First-principles data

Crystal  Symmetry  Case  experimental value  Functional  Remark  Result
K2TeCl4  I4/mmm  -  -  BEEF-vdW  -  m$_{e}$* 0.89 mₑ
Heusler HfCo$_{2}$Ga  -  -  saturation moment per atom 0.135 μB (L2_1)  r²SCAN+SOC  -  net magnetization 0.3 μB per atom
scandium aluminum nitride (ScAlN$_{2}$)  No. 160  under 4 GPa  -  LDA  doubtful  orientationally averaged effective hole mass (harmonic average) 3.641 mₑ
tungsten palladium silicide (WPdSi$_{2}$)  No. 123  -  -  HSE06  -  average DOS within approximately ±0.2 eV of the Fermi level 0.359 states/eV per atom; average Fermi velocity 5.041 10⁵ m/s